Simulation summary

PET-OMat-S (machine-learned potential) gives Ni7Si4 (space group P-6m2) a shear modulus (Hill average) of 59.38 GPa, a Young's modulus (Hill average) of 161.4 GPa, an elastic constant C11 of 309.1 GPa, an elastic constant C12 of 194.2 GPa, an elastic constant C13 of 111.2 GPa and an elastic constant C33 of 284.9 GPa.